| compound | space group | system | functional | remark | result |
|---|---|---|---|---|---|
| Si dangling bond backed by three Si atoms near the interface of SiO2 on Si0.75Ge0.25(001) under strain to Si | - | 0.8 Å into the Si0.75Ge0.25 from interface 2, total charge 0, reaction: Si• + NH3 → Si-NH2 + H | LC-ωPBE + transition-state theory with a kT/h prefactor | one path at one site in one model; the bonds that change differ from those named; the released atom ends up bonded, not free; the products have a lower arrangement; not checked against measurements | log10(k_rev/s⁻¹) with zero-point energy correction at 125 °C 1.8; log10(k_rev/s⁻¹) with zero-point energy correction at 400 °C 6.6 |
| N on O's site in amorphous In-Ga oxide (In:Ga = 1:2) | - | at an O site originally bonded to Ga at 1.85 Å, In at 2.12 Å, In at 2.19 Å, Ga at 2.21 Å | DD-PBE0 | a learned potential made the glass; not checked against measurements, and a related check on crystals missed; a single hole may be bound too weakly; one site in one model; a lower form of another sort isn't counted | effective correlation energy U_eff -2.89 eV |
| OH* dissociation to H* and O* on the Al/Sc-terminated Al3Sc(111) surface | - | - | rev-vdW-DF2 | - | d(O–H) at the transition state for the bond being cleaved 1.34 Å; ν_imag of the transition state (magnitude, slab frozen) 1410 cm^-1; net Bader charge of the adsorbate at the transition state -1.54 e; zero-point energy contribution to the forward activation barrier -0.16 eV |
| gallium(III) arsenide (GaAs) | F-43m | periodically ordered alloy containing 1 C_Ga per 8 Ga lattice sites, electrically neutral F-43m cell of Ga7CAs8, shear loading along [11-2] on (111), fully relaxed apart from the imposed shear | PBEsol | not checked against measurements; earlier instabilities weren't tested | theoretical shear strength at the first true-stress peak 3.87 GPa; engineering shear strain γ at the ideal shear strength 24.5 %; relative change in theoretical shear strength compared with the undoped material -23.2 % |
| gaseous Ir(SiH3)(CO)3 | - | name: tricarbonyl(silyl)iridium | binary-encounter-Bethe (BEB) theory on Hartree-Fock orbitals with an ωB97M-V threshold | not checked against measurements; Hartree-Fock's electronic state may differ from DFT's | 10 eV total electron ionisation (EI) cross-section 0.235 Å²; 12 eV total electron ionisation (EI) cross-section 0.904 Å²; 15 eV total electron ionisation (EI) cross-section 2.73 Å²; 20 eV total electron ionisation (EI) cross-section 5.76 Å²; 30 eV total electron ionisation (EI) cross-section 11.2 Å²; 50 eV total electron ionisation (EI) cross-section 15.9 Å² |
| Cu2O | Pn-3m | interstitial Cr | r2SCAN with HSE06 band edges | a lower state may be missing; the guest may have taken a host atom's site | zero-phonon line (ZPL) for hole capture at q = 0 1.20 eV; E_rel (h⁺ capture at q = 0) 0.13 eV; average vibrational quantum for hole capture by a center of charge 0 29 meV; classical NMP hole-capture barrier (initial charge state 0) 2.32 eV; luminescence band width at 300 K for capture of a hole by the defect with charge 0 0.20 eV |
| amorphous In-Zn oxide (In:Zn = 2:1) | - | O atom (bonded to 4 In at 2.15 to 2.19 Å), defect-free, quenched sample 2 | HSE06 on r2SCAN geometries | such values missed their lab check; a learned potential made the glass | ¹⁷O quadrupolar coupling constant C_Q 2.21 MHz |
| transition state in the aqueous oxidation of the Si-Si bond of SiH-Si under the dimer of a nine-atom cage cut from Si(100) and capped with H (a cluster model of silicon) by peracetic acid | - | 3 further explicit waters, etchant at 1 mol/L, one-step oxidation; at this point: 2 Si-O bonds form, Si-Si breaks, O-O breaks and 4 H transfers | B3LYP-D4/C-PCM | - | silicon–silicon separation along the bond to the leaving group 2.436 Å; absolute value of the imaginary frequency 484 cm^-1; internuclear distance of the nascent Si–O bond 1.836 Å; angle between the forming bond and the leaving-group bond 75 deg |